Calculated properties

Q: What does r2SCAN+rVV10 give for 180° domain wall on (010) in ferroelectric orthorhombic Pca2_1 Hf0.5Zr0.5O2 with Si substituted for Hf at the wall (with the tetragonal pattern kept and the polar layers in register, cations ordered in planes that alternate along c, at -2% biaxial strain across the polar axis, charge 0, defect at (0, 0, 0) of the non-polar parent's cell, one defect per 53 Å² of wall, wall moving with oxygen staying in its cation tetrahedron) (remark: not checked against measurements)?
A: The clean-wall barrier for an equal wall area is 0.116 eV.